B3LYP-D4/C-PCM predicts that the first transition state in the aqueous cleavage of the Si-Si bond of Si(OSiH3)2(SiH3)-SiH3 (a cluster model of silicon under its native oxide) by water (3 further explicit waters, in pure water, direct path with no adduct; at this point: Si-O forms, Si-Si breaks and H transfer) has a Si-Si distance (bond to the leaving group) of 3.305 Å, a magnitude of the imaginary frequency of 524 cm-1, a Si-O distance (forming bond) of 1.723 Å and an angle between the forming bond and the bond to the leaving group of 175 degrees.
B3LYP-D4/C-PCM gives the first transition state in the aqueous cleavage of the Si-Si bond of Si(OSiH3)(SiH3)(OH)-SiH3 (a cluster model of silicon with oxygen) by OH⁻ (3 further explicit waters, etchant at 1 mol/L, associative path; at this point: Si-O forms and H transfer) a Si-Si distance (bond to the leaving group) of 2.352 Å, a magnitude of the imaginary frequency of 754 cm-1, a Si-O distance (forming bond) of 2.796 Å and an angle between the forming bond and the bond to the leaving group of 73 degrees.
B3LYP-D4/C-PCM gives the first transition state in the aqueous oxidation of the Si-Si bond of SiH2-SiH2 in the ring SiH2(SiH2)3 (a cluster model of amorphous silicon) by peracetic acid (3 further explicit waters, etchant at 1 mol/L, multistep oxidation; at this point: Si-O forms and 2 H transfers) a Si-Si distance (bond to the leaving group) of 2.389 Å and a magnitude of the imaginary frequency of 482 cm-1.
B3LYP-D4/C-PCM gives the third transition state in the aqueous cleavage of the Si-Si bond of SiH(OH)-SiH2 in the ring SiH(OH)(SiH2)3 (a cluster model of amorphous silicon) by HF (3 further explicit waters, etchant at 1 mol/L, associative path; at this point: H transfer) a Si-Si distance (bond to the leaving group) of 4.260 Å and a magnitude of the imaginary frequency of 811 cm-1.
B3LYP-D4/C-PCM gives the second intermediate in the aqueous cleavage of the Si-Si bond of SiF-Si at a corner of a ten-atom cage cut from silicon and capped with H, as on a (111) face (a cluster model of silicon) by OH⁻ (3 further explicit waters, etchant at 1 mol/L, associative path; at this point: with the bond broken and a new group on the center) a Si-Si distance (bond to the leaving group) of 3.897 Å, a Si-O distance (new bond) of 1.649 Å and an angle between the new bond and the bond to the leaving group of 78 degrees.
B3LYP-D4/C-PCM gives the second transition state in the aqueous cleavage of the Si-Si bond of Si(SiH3)2(OH)-SiH3 (a cluster model of silicon) by HF2⁻ (no further explicit waters, etchant at 1 mol/L, associative path; at this point: Si-Si breaks and 2 H transfers) a Si-Si distance (bond to the leaving group) of 3.685 Å and a magnitude of the imaginary frequency of 57 cm-1.
B3LYP-D4/C-PCM predicts that the intermediate in the aqueous oxidation of the Si-Si bond of Si(SiH3)(NH2)(OH)-SiH3 (a cluster model of silicon with nitrogen) by peracetic acid (3 further explicit waters, etchant at 1 mol/L, multistep oxidation; at this point: adduct) has a Si-Si distance (bond to the leaving group) of 2.364 Å.
B3LYP-D4/C-PCM predicts that aqueous SiH(OSiH3)2-SiH3 (before any attack on the bond shown by the dash) has a Si-Si distance (bond to the leaving group) of 2.351 Å.